First-principles data

crystal & symmetry & system & functional & remark & result \\
\hline
4H-silicon carbide & - & pair made of substitutional S on the C site and a F interstitial & DFT-HSE06 & - & E$_{bind}$ (positive if bound) for Fermi level at the valence band maximum -0.52 eV; E$_{bind}$ (positive if bound) for Fermi level in the middle of the gap 1.23 eV; E$_{bind}$ (positive if bound) for Fermi level at the conduction band minimum 0.56 eV; E$_{bind}$ (positive if bound) for neutral pair from neutral constituents 3.69 eV \\
NaGeTaO$_{5}$ & C2/c & neutral Na vacancy defect, Na-rich & DFT-r2SCAN & - & formation enthalpy 5.38 eV \\
MgTa2O6 & Pbcn & Cl on O's site, site 8d at 0.08 0.12 0.59, in the growth that favours it most & r2SCAN with HSE06 band edges & further charges may be stable & E$_{f}$(q = +1, E$_{F}$ = E$_{VBM}$) -2.11 eV; E$_{f}$(q = 0, E$_{F}$ = E$_{VBM}$) 2.12 eV; E$_{f}$(q = -1, E$_{F}$ = E$_{VBM}$) 7.07 eV \\
ZrRuAs & P-62m & (10-10) surface, ending in Ru over As & DFT-r2SCAN & - & work function 4.01 eV \\
GaTi$_{2}$C MAX phase(10-11) surface & - & terminated by Ga over Ti & DFT-r2SCAN & - & work function 3.99 eV \\
Pt$_{2}$Pd$_{2}$Ni & I4/mmm & neutral Pd vacancy defect, Pd-rich & DFT-r2SCAN & - & energy of formation with atoms fixed at their unrelaxed positions 1.40 eV; change in total magnetization -0.2 μB \\
CaAgVO4 & Pnma & (010) surface, ending in O over CaAgVO2 & DFT-r2SCAN & - & mean tensile surface stress (τ$_{11}$ + τ$_{22}$)/2 0.6 N/m \\
La4ZnGa3 & I4/mmm & Ga and Zn on each other's sites, charge: 0 & DFT-r2SCAN & - & ΔE for site exchange of a nearby atom pair 0.01 eV \\